DD-PBE0 on HSE06 geometries predicts that the Hf–Hf complex (Hf_{Al}–Hf_{Al}) in theta-aluminium oxide (charge state +1, total spin 1/2, on two Al sites coordinated by 6 and 6 O atoms at average distances of 1.93 and 1.93 Å respectively, approximate point group Cs) has a combined contribution of all aluminum atoms to the net spin magnetisation of 0.02 electrons, a combined contribution of all hafnium atoms to the net spin magnetisation of 0.69 electrons and a combined contribution of all oxygen atoms to the net spin magnetisation of 0.28 electrons. HSE gives the Hf–vacancy complex (Hf_{Al}–V_{Al}) in aluminium nitride (defect charge 0, total spin 1, approximate point group Cs) a combined contribution of all aluminum atoms to the net spin magnetisation of 0.02 electrons, a combined contribution of all hafnium atoms to the net spin magnetisation of 0.00 electrons and a combined contribution of all nitrogen atoms to the net spin magnetisation of 1.98 electrons.